Calculated properties

| compound | space group | system | theory | remark | electronic density of states near the Fermi level (within about 0.4 eV) [states/eV per atom] |
|---|---|---|---|---|---|
| ordered In0.875Al0.125 | Fm-3m | Mg atom occupying an In lattice site (next to 12 In), 1/28 substitution | HSE12s | doubtful | 0.508 |
| ordered V3W0.5Mo0.5 | P4/mmm | - | r²SCAN+SOC | - | 1.356 |